* ThOs₄B₄ (P4₂/n, #86): r²SCAN enthalpy of formation -0.48 eV per atom
* AgZn₄ (P2₁/m, #11): r²SCAN bulk modulus B 101 GPa